{"compound": "TiPdSi2", "space_group": "Pmn21", "system": "(100) surface, 3.9 Å film", "method": "r2SCAN", "density of states within about 0.2 eV of the Fermi energy [states/eV per atom]": 0.622}
{"compound": "HfZr3 intermetallic", "space_group": "P-6m2", "method": "LDA (VWN)", "density of states within about 0.2 eV of the Fermi energy [states/eV per atom]": 1.005, "mean magnitude of the group velocity on the Fermi surface [10⁵ m/s]": 3.033}
{"compound": "dimolybdenum carbide", "space_group": "P-3m1", "system": "(11-20) surface, 7.7 Å thick film", "method": "PBEsol", "density of states within about 0.2 eV of the Fermi energy [states/eV per atom]": 0.766}
{"compound": "manganese zinc sulfide (MnZnS2)", "system": "slab cut parallel to the (110) plane, ~7 Å thick ({100} of the parent cubic lattice), outermost Mn replaced by Ba", "method": "LDA", "density of states within about 0.2 eV of the Fermi energy [states/eV per atom]": 0.237, "spin polarization ratio near the Fermi energy [%]": 4.96, "largest on-site spin moment [μB]": 3.688}
{"compound": "ScRu", "system": "(110) film, about 9 Å thick, with Ti for the outermost Sc", "method": "LDA", "density of states within about 0.2 eV of the Fermi energy [states/eV per atom]": 0.879}
{"compound": "platinum nickel germanide (PtNiGe2)", "space_group": "P2_1/c", "system": "(010) surface, 8.9 Å thick film", "method": "PBEsol", "density of states within about 0.2 eV of the Fermi energy [states/eV per atom]": 0.414}
{"compound": "Fe2AlB2 MAB phase", "system": "(100) surface, 4.3 Å thick film", "method": "PBEsol", "density of states within about 0.2 eV of the Fermi energy [states/eV per atom]": 0.928, "spin polarization ratio near the Fermi energy [%]": -34.96, "largest on-site spin moment [μB]": 1.294}
{"compound": "NiCuAl2 intermetallic", "space_group": "P4/mmm", "method": "WC", "density of states within about 0.2 eV of the Fermi energy [states/eV per atom]": 0.236}
{"compound": "rhodium platinum oxide (RhPtO4)", "space_group": "Cmmm", "system": "(010) surface, 12.8 Å thick film", "method": "PBE", "density of states within about 0.2 eV of the Fermi energy [states/eV per atom]": 0.606}
{"compound": "hafnium niobium carbide (HfNbC2)", "space_group": "R-3m", "method": "PBE", "density of states within about 0.2 eV of the Fermi energy [states/eV per atom]": 0.323, "mean magnitude of the group velocity on the Fermi surface [10⁵ m/s]": 6.288}
{"compound": "In2CN", "space_group": "R-3m", "system": "(11-20) surface, 6.7 Å film", "method": "PBE", "density of states within about 0.2 eV of the Fermi energy [states/eV per atom]": 0.588}
{"compound": "HfZrSe3Te", "space_group": "Pm", "system": "atomically thin sheet, layer count 2", "method": "LDA", "remark": "doubtful", "density of states within about 0.2 eV of the Fermi energy [states/eV per atom]": 0.144}
{"compound": "B2 HfCo", "space_group": "Pm-3m", "system": "(110) surface, 8.8 Å thick film", "method": "rev-vdW-DF2", "remark": "not the ground state", "density of states within about 0.2 eV of the Fermi energy [states/eV per atom]": 0.691, "largest on-site spin moment [μB]": 0.000}
{"compound": "chromium vanadium phosphide (CrVP2)", "space_group": "Imm2", "system": "(010) surface, 9.4 Å thick film", "method": "LDA (VWN)", "remark": "doubtful", "density of states within about 0.2 eV of the Fermi energy [states/eV per atom]": 0.835}
{"compound": "WIrO4", "space_group": "Cmmm", "system": "(010) surface, 10.0 Å film", "method": "PBEsol", "density of states within about 0.2 eV of the Fermi energy [states/eV per atom]": 0.417}
{"compound": "pyrite-type rhodium diselenide", "system": "(001) surface, 12.2 Å thick film", "method": "rev-vdW-DF2", "density of states within about 0.2 eV of the Fermi energy [states/eV per atom]": 0.426}
{"compound": "LuNiZnIn intermetallic", "space_group": "F-43m", "system": "(110) surface, 6.9 Å thick film", "method": "PBEsol", "remark": "doubtful", "density of states within about 0.2 eV of the Fermi energy [states/eV per atom]": 0.609}
{"compound": "orthorhombic nickel germanide", "system": "(100) surface, 8.0 Å thick film", "method": "PBEsol", "density of states within about 0.2 eV of the Fermi energy [states/eV per atom]": 0.569}
{"compound": "rock-salt AlAs", "space_group": "Fm-3m", "system": "(001) surface, 7.9 Å film", "method": "PBE+D3(BJ)", "density of states within about 0.2 eV of the Fermi energy [states/eV per atom]": 0.538}
{"compound": "CrB-type scandium monosilicide", "space_group": "Cmcm", "method": "PBEsol", "density of states within about 0.2 eV of the Fermi energy [states/eV per atom]": 0.519, "mean magnitude of the group velocity on the Fermi surface [10⁵ m/s]": 4.313}
{"compound": "fluorite-type Al2Cu", "space_group": "Fm-3m", "system": "(110) surface, 8.1 Å film", "method": "PBEsol", "density of states within about 0.2 eV of the Fermi energy [states/eV per atom]": 0.480}
{"compound": "Hf3C2N", "space_group": "I4/mmm", "system": "(110) surface, 6.9 Å thick film", "method": "PBEsol", "density of states within about 0.2 eV of the Fermi energy [states/eV per atom]": 0.216}
{"compound": "ZrGeSb", "space_group": "P4/nmm", "system": "(100) surface, 9.5 Å thick film", "method": "PBEsol", "remark": "doubtful", "density of states within about 0.2 eV of the Fermi energy [states/eV per atom]": 0.575}
{"compound": "Fe2CoCu intermetallic", "space_group": "Pmmm", "method": "revPBE", "density of states within about 0.2 eV of the Fermi energy [states/eV per atom]": 0.882, "mean magnitude of the group velocity on the Fermi surface [10⁵ m/s]": 2.997, "spin polarization ratio near the Fermi energy [%]": -61.24, "largest on-site spin moment [μB]": 2.613}